DFT results

With SG4, we obtain for monoclinic FrRbSe2S2 [C2/m, #12] (remark: doubtful: the cell and its end members may not have kept one structure) an energy of mixing from FrRbSe4 and FrRbS4 in the C2/m structure of 23.21 meV/atom.